Computed values

## initially bare monoclinic HfO2(-111), after replacing 10.7 O per nm² by 2 F each, 1.31 nm² cell
rev-vdW-DF2//r²SCAN+rVV10 results
remark: a rebuilt layer, which a real surface needn't reach
surface-modification-induced change in vacuum level relative to the electrostatic potential at the slab center: 1.91 eV